## W5Si3(110)/GaSb(110) interface
r2SCAN+rVV10 results
remark: this method failed a lab check: work of separation
work of separation: 2.37 J/m²

## I-42d AgGaS2(110) on F-43m GaP(110)
r2SCAN+rVV10 with dielectric-dependent hybrid r2SCAN band edges results
remark: this method missed its lab check
valence offset (film less substrate): -0.48 eV
conduction offset (film less substrate): -0.13 eV

## TiIr/6H-SiC(000-1) metal-semiconductor junction
r2SCAN with HSE06 band edges results
remark: this method failed its lab check
electron barrier: 0.82 eV
hole barrier: 2.09 eV

## Cu2SnTe3(010)/Dy2O3(110) interface
r2SCAN+rVV10 results
remark: this method failed a lab check: work of separation
work of separation: 0.54 J/m²

## CdZnTe2(001) [zincblende (100)]/AlSb(100), lattice match 2
r2SCAN+rVV10 results
remark: not checked against measurements
valence offset (film less substrate): -0.04 eV
conduction offset (film less substrate): -0.18 eV

## LaIr2/GaN(0001) metal-semiconductor junction
r2SCAN with HSE06 band edges results
remark: this method failed its lab check
electron barrier: 0.34 eV
hole barrier: 2.81 eV

## tetragonal YSi2(001)/ZrRh3(100) interface
r2SCAN+rVV10 results
work of separation: 6.15 J/m²
shortest distance across: 2.29 Å
contact potential: -0.33 eV

## CaSnO3/LaAl0.5In0.5O3 (substrate: SrTiO3(001))
a dielectric-dependent hybrid+SOC results
remark: this method failed a lab check: barrier for electrons
electron barrier from the first layer into the second: 1.850 eV

## Mo5Si3 on InAlP2(110)
r2SCAN results
interface energy: 1.47 J/m²

## AuSn(10-10)/LaP(100) interface
r2SCAN+rVV10 results
remark: this method failed a lab check: work of separation
work of separation: 1.14 J/m²

## CdTe(100)/CdZnTe2(001) [zincblende (100)], lattice match 4
r2SCAN+rVV10 results
remark: not checked against measurements
valence offset (film less substrate): -0.13 eV
conduction offset (film less substrate): -0.32 eV

## InGaO3(0001)/Na2S5(110) interface
r2SCAN+rVV10 results
work of separation: 0.47 J/m²
shortest distance across: 2.27 Å
interface dipole: 0.83 eV

## film of HoHg(100) on LaN(100)
r2SCAN+rVV10 with HSE06 band edges results
remark: this method failed a lab check: a barrier's change between two metals on one substrate; 4f levels left out
electron barrier: -0.58 eV
hole barrier: 1.23 eV

## Pm-3m Fe4N(100) on Pnma BaI2(100)
r2SCAN+rVV10 with HSE06 band edges results
remark: this method failed a lab check: a barrier's change between two metals on one substrate
electron barrier: 1.12 eV
hole barrier: 2.78 eV

## HfSiO4/crystalline Ta3MoN4 interface
r2SCAN results
remark: a learned potential made the glass; this method failed its lab check
effective work function: 5.258 eV

## film of YH2(110) on Ca4Bi2O(001)
r2SCAN+rVV10 with HSE06 band edges results
remark: this method failed a lab check: a barrier's change between two metals on one substrate
electron barrier: 0.57 eV
hole barrier: 0.35 eV

## CdMgS (43.75% Cd)/MgSSe (75% Se) (substrate: MgS0.25Se0.75(001))
HSE06+SOC results
electron barrier from the first layer into the second: 0.577 eV
hole barrier from the first layer into the second: -0.097 eV
computed first layer's gap: 3.160 eV
computed second layer's gap: 3.640 eV

## P-3m1 ZrS2(0001) on Pmc21 InGaN2(010) [wurtzite (10-10)]
r2SCAN+rVV10 with HSE06 band edges results
valence offset (film less substrate): -0.75 eV
conduction offset (film less substrate): -0.67 eV

## Se substituting for As at the Al0.25Ga0.75As/GaAs(001) heterointerface, 1.56 x 10^14 cm^-2
r2SCAN results
energy relative to the main interface site (in place of As, in the interior of GaAs): 0.04 eV
energy relative to the main interface site (in place of As, in the eighth atomic layer of GaAs): 0.04 eV
energy relative to the main interface site (in place of As, in the fourth atomic layer of GaAs): 0.04 eV
energy relative to the main interface site (in place of As, in the second atomic layer of GaAs): 0.04 eV
energy relative to the main interface site (in place of As, in the first atomic layer of Al0.25Ga0.75As): 0.00 eV
energy relative to the main interface site (in place of As, in the interior of Al0.25Ga0.75As): 0.00 eV

## AlSb(110)/ZnSnSb2(110)
r2SCAN+rVV10 with HSE06 band edges results
remark: not checked against measurements
valence offset (film less substrate): -0.58 eV
conduction offset (film less substrate): 0.61 eV

## MoP/H-terminated diamond(001) metal-semiconductor junction
r2SCAN with HSE06 band edges results
remark: this method failed its lab check
electron barrier: 4.88 eV
hole barrier: 0.42 eV

## film of PtSb(10-10) on LiC(011)
r2SCAN+rVV10 with HSE06 band edges results
remark: this method failed a lab check: a barrier's change between two metals on one substrate
electron barrier: 1.82 eV
hole barrier: 2.83 eV

## MgS0.1875Se0.5625Te0.25/Hg0.0625Cd0.625Mg0.3125Se on ZnTe(001)
HSE06+SOC results
electron barrier from the first layer into the second: -1.031 eV
hole barrier from the first layer into the second: -0.051 eV
computed first layer's gap: 2.894 eV
computed second layer's gap: 1.812 eV

## Sc3RuC4/AlGaN2(10-10) metal-semiconductor junction
r2SCAN with HSE06 band edges results
remark: this method failed its lab check
electron barrier: 1.92 eV
hole barrier: 2.27 eV

## monolayer HfS2/Ir(111)
r2SCAN+rVV10 with HSE06 band edges results
remark: this method failed a lab check: a barrier's change between two contacts, against spectra
electron barrier: 0.568 eV
hole barrier: 1.485 eV

## Si0.7Ti0.3O2/4H-SiC heterojunction
r2SCAN with hybrid band edges results
remark: a learned potential made the glass; this method failed a lab check: barrier for electrons
electron barrier: 1.079 eV

## PtSn2(111)/CaTiO3(010) interface
r2SCAN+rVV10 results
shortest distance across: 2.21 Å
interface dipole: 2.43 eV

## NbAs2(001)/InGaAs2(112) [zincblende (110)] interface
r2SCAN+rVV10 results
shortest distance across: 2.54 Å
interface dipole: -0.55 eV

## GaS(0001)/Ca2ZnN2(001) interface
r2SCAN+rVV10 results
work of separation: 0.45 J/m²
shortest distance across: 3.06 Å
interface dipole: 1.88 eV

## Pm-3m YB6(110) on P-3m1 CaMg2Sb2(0001)
r2SCAN+rVV10 with HSE06 band edges results
remark: this method failed a lab check: a barrier's change between two metals on one substrate
electron barrier: 0.69 eV
hole barrier: 0.49 eV

## RuAl2(001)/SiC2N4(111) interface
r2SCAN+rVV10 results
shortest distance across: 2.02 Å

## monolayer PbI2 on AuIn2(111)
r2SCAN+rVV10 with HSE06 band edges results
remark: this method failed a lab check: a barrier's change between two contacts, against spectra
hole barrier: 2.607 eV